DFT results

a-In–Ga–Zn–O with cation ratio In:Ga:Zn = 2:1:2, H atom (neighbours Ga at 1.71 Å (which has 4 O), Ga at 1.87 Å (4 O); nearest O at 2.45 and 2.65 Å) at an O vacancy holding one H (charge -1; as H on metal; the missing O was bonded to 2 In and 1 Ga; nearest metals Ga at 1.6 Å, In at 1.6 Å, In at 2.8 Å, Ga at 3.2 Å and Zn at 3.5 Å) / r2SCAN (remark: such values missed their lab check, which had only other elements; a learned potential made the glass; it may ionize in a larger cell; metals trap two of the electrons, and in HSE06 such forms are almost never as stable as charge +1) / ²H quadrupole coupling C_Q (eQV_zz/h) 0.068 MHz / η (EFG) 0.09
amorphous Ga-Zn oxide (Ga:Zn = 5:1), H atom (neighbours Ga at 1.59 Å (which has 3 O), Ga at 1.74 Å (4 O); nearest O at 2.32 and 2.47 Å) at an O vacancy with two H 2.7 and 4.2 Å away (charge +2; as one H on metal and a hydroxyl; the missing O was bonded to 3 Ga; the metals nearest to the vacant site are Ga at 2.0 Å, Ga at 2.1 Å, Ga at 2.4 Å, Ga at 2.8 Å and Ga at 3.4 Å) / r2SCAN (remark: such values missed their lab check, which had only other elements; a learned potential made the glass) / ²H quadrupole coupling C_Q (eQV_zz/h) 0.105 MHz / η (EFG) 0.18
a-In–Ga–Zn–O with cation ratio In:Ga:Zn = 3:2:1, H atom (neighbours Ga at 1.59 Å (which has 3 O), In at 2.26 Å (6 O); nearest O at 2.35 and 2.47 Å) at interstitial H (charge -1; as H on metal; nearest metals Ga at 1.6 Å, In at 2.3 Å, Zn at 2.7 Å, In at 2.8 Å and In at 3.3 Å) / LAK on r2SCAN geometries (remark: such values missed their lab check, which had only other elements; a learned potential made the glass; usually not the lowest form at this charge) / ²H quadrupole coupling C_Q (eQV_zz/h) 0.066 MHz / η (EFG) 0.23
amorphous In-Ga mixed oxide with a molar In-to-Ga ratio of 2:1, H atom (of a hydroxyl; nearest O at 0.981 and 1.77 Å; its O has Ga at 1.90 Å (which has 5 O), In at 2.19 Å (5 O)) at interstitial H (charge -1; as a hydroxyl; nearest metals Ga at 2.3 Å, Ga at 2.4 Å, In at 2.6 Å, In at 2.8 Å and Ga at 3.0 Å) / LAK on r2SCAN geometries (remark: such values missed their lab check, which had only other elements; a learned potential made the glass; it may ionize in a larger cell; metals trap two of the electrons, and in HSE06 such forms are almost never as stable as charge +1; includes a lasting rearrangement of the glass) / ²H quadrupole coupling C_Q (eQV_zz/h) 0.238 MHz / η (EFG) 0.09